Simulation summary

When polar orthorhombic ZrO2 (Pca2₁) with N on 3.12% of anion sites, charge-compensated by vacancies on 1.56% of O sites ((111) film at 0% biaxial strain, Zr32O61N2 cell, uniform polarization reversal through the tetragonal structure) is calculated with r2SCAN+rVV10 (remark: this method missed its lab check; real films switch at far lower fields), the intrinsic coercive field from the path's steepest slope (forward) is 9.2 MV/cm and the intrinsic coercive field from the path's steepest slope (backward) is 6.5 MV/cm.
We ran r²SCAN on wurtzite GaN alloyed with Lu at 33.3% of the cation sites ((0001) film at +2% biaxial strain, one quasi-random Ga32Lu16N48 cell, uniform polarization reversal through the layered hexagonal structure) (remark: the same calculation in r2SCAN+rVV10 missed its lab check; real films switch at far lower fields) and found that its intrinsic coercive field from the path's steepest slope (forward) is 22.5 MV/cm and its intrinsic coercive field from the path's steepest slope (backward) is 22.5 MV/cm.
We ran PBEsol on (Zn, Hf)-codoped w-GaN with Zn on 8.33% and Hf on 8.33% of cation sites ((0001) film at 0% biaxial strain, one quasi-random Ga40Zn4Hf4N48 cell, uniform polarization reversal through the layered hexagonal structure) (remark: the same calculation in r2SCAN+rVV10 missed its lab check; real films switch at far lower fields) and found that its intrinsic coercive field from the path's steepest slope (forward) is 35.2 MV/cm and its intrinsic coercive field from the path's steepest slope (backward) is 34.8 MV/cm.
We ran PBEsol on wz-ZnO with Y and compensating vacancies on 12.5% and 6.25% of the cation lattice sites, respectively (stress-free, one quasi-random Zn39Y6O48 cell, uniform polarization reversal through the layered hexagonal structure) (remark: the same calculation in r2SCAN+rVV10 missed its lab check; includes an atom's hop to another site; real films switch at far lower fields) and found that its intrinsic coercive field from the path's steepest slope (forward) is 16.2 MV/cm and its intrinsic coercive field from the path's steepest slope (backward) is 13.6 MV/cm.
When Al-doped polar orthorhombic HfO2 (Pca2₁) with Al on 12.5% of cation sites and charge-compensating vacancies on 3.12% of O sites ((111) film at -2% biaxial strain, one quasi-random Hf28Al4O62 cell, uniform polarization reversal with oxygen crossing the cation planes, through Pbcm) is calculated with r2SCAN+rVV10 (remark: this method missed its lab check; a more distorted form of the stress-free polar phase is lower; real films switch at far lower fields), the intrinsic coercive field from the path's steepest slope (forward) is 17.5 MV/cm and the intrinsic coercive field from the path's steepest slope (backward) is 17.2 MV/cm.
We ran LDA on polar o-Hf0.5Zr0.5O2 with 12.5% of the cations replaced by Ce ((001) film at 0% biaxial strain, one quasi-random Hf14Zr14Ce4O64 cell, uniform polarization reversal with the polar and spacer layers swapping roles) (remark: the same calculation in r2SCAN+rVV10 missed its lab check; real films switch at far lower fields) and found that its intrinsic coercive field from the path's steepest slope (forward) is 9.1 MV/cm and its intrinsic coercive field from the path's steepest slope (backward) is 7.7 MV/cm.
When ZrO2 (polar orthorhombic, No. 29) doped with Mg and Mo on 3.12% and 3.12% of the cation sites respectively (stress-free, one quasi-random Zr30MgMoO64 cell, uniform polarization reversal with oxygen crossing the cation planes, through Pbcm) is calculated with r2SCAN+rVV10 (remark: this method missed its lab check; real films switch at far lower fields), the intrinsic coercive field from the path's steepest slope (forward) is 13.5 MV/cm and the intrinsic coercive field from the path's steepest slope (backward) is 13.5 MV/cm.
We ran PBEsol on La-doped polar orthorhombic ZrO2 (Pca2₁) with La on 6.25% of cation sites and charge-compensating vacancies on 1.56% of O sites ((001) film at -3% biaxial strain, one quasi-random Zr30La2O63 cell, uniform polarization reversal with oxygen crossing the cation planes, through Pbcm) (remark: the same calculation in r2SCAN+rVV10 missed its lab check; real films switch at far lower fields) and found that its intrinsic coercive field from the path's steepest slope (forward) is 18.9 MV/cm and its intrinsic coercive field from the path's steepest slope (backward) is 17.0 MV/cm.
When polar orthorhombic (Pca21) ZrO2 with Si on 3.12% of the cation sites and Ti on 3.12% of the cation sites (stress-free, one quasi-random Zr30SiTiO64 cell, uniform polarization reversal with the polar and spacer layers swapping roles) is calculated with LDA (remark: the same calculation in r2SCAN+rVV10 missed its lab check; the polar phase is strongly distorted; real films switch at far lower fields), the intrinsic coercive field from the path's steepest slope (forward) is 5.5 MV/cm and the intrinsic coercive field from the path's steepest slope (backward) is 5.7 MV/cm.
We ran r²SCAN on wurtzite AlN with Ca on 6.25% of the cation sites and compensating vacancies on 2.08% of the N sites (stress-free, one quasi-random Al45Ca3N47 cell, uniform polarization reversal through the layered hexagonal structure) (remark: the same calculation in r2SCAN+rVV10 missed its lab check; real films switch at far lower fields) and found that its intrinsic coercive field from the path's steepest slope (forward) is 29.1 MV/cm and its intrinsic coercive field from the path's steepest slope (backward) is 29.8 MV/cm.
When HfO2 (polar orthorhombic, No. 29) doped with Sr and Mo on 6.25% and 6.25% of the cation sites respectively (stress-free, one quasi-random Hf28Sr2Mo2O64 cell, uniform polarization reversal through the tetragonal structure) is calculated with r²SCAN (remark: the same calculation in r2SCAN+rVV10 missed its lab check; real films switch at far lower fields), the intrinsic coercive field from the path's steepest slope (forward) is 5.2 MV/cm and the intrinsic coercive field from the path's steepest slope (backward) is 7.3 MV/cm.
We ran LDA on Zn-doped polar orthorhombic ZrO2 (Pca2₁) with Zn on 3.12% of cation sites and charge-compensating vacancies on 1.56% of O sites ((111) film at +2% biaxial strain, one quasi-random Zr31ZnO63 cell, uniform polarization reversal through the tetragonal structure) (remark: the same calculation in r2SCAN+rVV10 missed its lab check; real films switch at far lower fields) and found that its intrinsic coercive field from the path's steepest slope (forward) is 5.2 MV/cm and its intrinsic coercive field from the path's steepest slope (backward) is 5.7 MV/cm.
When polar orthorhombic (Pca21) HfO2 with uncompensated vacancies on 3.12% of the O sites ((111) film at +2% biaxial strain, Hf32O62 cell, uniform polarization reversal with oxygen crossing the cation planes, through Pbcm) is calculated with r²SCAN (remark: the same calculation in r2SCAN+rVV10 missed its lab check; real films switch at far lower fields), the intrinsic coercive field from the path's steepest slope (forward) is 18.0 MV/cm and the intrinsic coercive field from the path's steepest slope (backward) is 18.0 MV/cm.
We ran r²SCAN on (Be, Sn)-codoped w-AlN with Be on 16.7% and Sn on 16.7% of cation sites (stress-free, one quasi-random Al32Be8Sn8N48 cell, uniform polarization reversal through the layered hexagonal structure) (remark: the same calculation in r2SCAN+rVV10 missed its lab check; real films switch at far lower fields) and found that its intrinsic coercive field from the path's steepest slope (forward) is 29.1 MV/cm and its intrinsic coercive field from the path's steepest slope (backward) is 28.4 MV/cm.
When Hf0.5Zr0.5O2 (polar orthorhombic, No. 29) doped with Y and P on 6.25% and 6.25% of the cation sites respectively (stress-free, one quasi-random Hf14Zr14Y2P2O64 cell, uniform polarization reversal with oxygen crossing the cation planes, through Pbcm) is calculated with LDA (remark: the same calculation in r2SCAN+rVV10 missed its lab check; real films switch at far lower fields), the intrinsic coercive field from the path's steepest slope (forward) is 26.6 MV/cm and the intrinsic coercive field from the path's steepest slope (backward) is 30.9 MV/cm.
We ran r²SCAN on ZrO2 (polar orthorhombic, No. 29) doped with Ge and Ti on 3.12% and 3.12% of the cation sites respectively (stress-free, one quasi-random Zr30GeTiO64 cell, uniform polarization reversal with the polar and spacer layers swapping roles) (remark: the same calculation in r2SCAN+rVV10 missed its lab check; real films switch at far lower fields) and found that its intrinsic coercive field from the path's steepest slope (forward) is 6.7 MV/cm and its intrinsic coercive field from the path's steepest slope (backward) is 6.7 MV/cm.
We ran PBEsol on Sc-doped polar orthorhombic Hf0.5Zr0.5O2 (Pca2₁) with Sc on 12.5% of cation sites and charge-compensating vacancies on 3.12% of O sites ((111) film at +2% biaxial strain, one quasi-random Hf14Zr14Sc4O62 cell, uniform polarization reversal through the tetragonal structure) (remark: the same calculation in r2SCAN+rVV10 missed its lab check; the polar phase is strongly distorted; real films switch at far lower fields) and found that its intrinsic coercive field from the path's steepest slope (forward) is 3.0 MV/cm and its intrinsic coercive field from the path's steepest slope (backward) is 3.2 MV/cm.
When (Mg, Zr)-codoped w-GaN with Mg on 8.33% and Zr on 8.33% of cation sites ((0001) film at -2% biaxial strain, one quasi-random Ga40Mg4Zr4N48 cell, uniform polarization reversal through the layered hexagonal structure) is calculated with PBEsol (remark: the same calculation in r2SCAN+rVV10 missed its lab check; real films switch at far lower fields), the intrinsic coercive field from the path's steepest slope (forward) is 40.5 MV/cm and the intrinsic coercive field from the path's steepest slope (backward) is 40.2 MV/cm.
We ran r2SCAN+rVV10 on (Zn, Zr)-codoped w-AlN with Zn on 8.33% and Zr on 8.33% of cation sites ((0001) film at +3% biaxial strain, one quasi-random Al40Zn4Zr4N48 cell, uniform polarization reversal through the layered hexagonal structure) (remark: this method missed its lab check; real films switch at far lower fields) and found that its intrinsic coercive field from the path's steepest slope (forward) is 18.4 MV/cm and its intrinsic coercive field from the path's steepest slope (backward) is 18.9 MV/cm.
We ran PBEsol on ZrO2 (polar orthorhombic, No. 29) doped with La and V on 3.12% and 3.12% of the cation sites respectively (stress-free, one quasi-random Zr30LaVO64 cell, uniform polarization reversal with oxygen crossing the cation planes, through Pbcm) (remark: the same calculation in r2SCAN+rVV10 missed its lab check; real films switch at far lower fields) and found that its intrinsic coercive field from the path's steepest slope (forward) is 13.0 MV/cm and its intrinsic coercive field from the path's steepest slope (backward) is 11.7 MV/cm.
We ran r2SCAN+rVV10 on wurtzite AlN with Mg on 8.33% of the cation sites and Hf on 8.33% of the cation sites ((0001) film at +1% biaxial strain, one quasi-random Al40Mg4Hf4N48 cell, uniform polarization reversal through the layered hexagonal structure) (remark: this method missed its lab check; real films switch at far lower fields) and found that its intrinsic coercive field from the path's steepest slope (forward) is 25.3 MV/cm and its intrinsic coercive field from the path's steepest slope (backward) is 24.7 MV/cm.
We ran r2SCAN+rVV10 on polar orthorhombic (Pca21) ZrO2 with Sc on 9.38% of the cation sites and V on 9.38% of the cation sites (stress-free, one quasi-random Zr26Sc3V3O64 cell, uniform polarization reversal with oxygen crossing the cation planes, through Pbcm) (remark: this method missed its lab check; real films switch at far lower fields) and found that its intrinsic coercive field from the path's steepest slope (forward) is 12.2 MV/cm and its intrinsic coercive field from the path's steepest slope (backward) is 8.8 MV/cm.
When Er-doped polar orthorhombic Hf0.5Zr0.5O2 (Pca2₁) with Er on 6.25% of cation sites and charge-compensating vacancies on 1.56% of O sites ((111) film at -2% biaxial strain, one quasi-random Hf15Zr15Er2O63 cell, uniform polarization reversal through the tetragonal structure) is calculated with PBEsol (remark: the same calculation in r2SCAN+rVV10 missed its lab check; real films switch at far lower fields), the intrinsic coercive field from the path's steepest slope (forward) is 8.2 MV/cm and the intrinsic coercive field from the path's steepest slope (backward) is 7.8 MV/cm.
We ran r2SCAN+rVV10 on polar o-ZrO2 co-doped with cation-site Al (6.25%) and anion-site H (3.12%) (stress-free, one quasi-random Zr30Al2O62H2 cell, uniform polarization reversal with the polar and spacer layers swapping roles) (remark: this method missed its lab check; real films switch at far lower fields) and found that its intrinsic coercive field from the path's steepest slope (forward) is 8.3 MV/cm and its intrinsic coercive field from the path's steepest slope (backward) is 3.4 MV/cm.